{"compound": "gaseous CoCp(PF3)", "system": "name: (cyclopentadienyl)(trifluorophosphine)cobalt", "method": "B2GP-PLYP-D3(BJ)//ωB97X-D3(BJ)", "remark": "not checked against measurements; spin-contaminated", "adiabatic electron affinity EA_ad [eV]": 0.69, "vertical detachment energy of the anion [eV]": 1.45}
{"compound": "elementary step CH3NC(CH3)NCH2* → CH3NC(CH3)NCH* + H* at the Co/Si-terminated (110) surface of CoSi2", "method": "harmonic transition-state theory on rev-vdW-DF2", "remark": "this method missed its lab check on barriers", "log10(k_f/s⁻¹) at 200 °C": 5.1, "log10(k_f/s⁻¹) at 300 °C": 6.5, "log10(k_f/s⁻¹) at 400 °C": 7.5, "log10 of the reverse rate constant in s⁻¹ at 300 °C, per site at unit coverages": 10.3, "log10 of the reactive sticking coefficient at 300 °C": 0.0}